Computed values

compound; symmetry; functional; remark; Ge4SSe3–Ge4STe3 mixing energy (Pm endmembers as reference) [meV per atom]
Ge4STeSe2; #6; PET-OMat-S (machine-learned potential); doubtful: it includes the strain energy of another functional's geometry; 12.37
Ge4STe2Se; #6; rVV10; doubtful: the cell and its end members may not have kept one structure; 25.39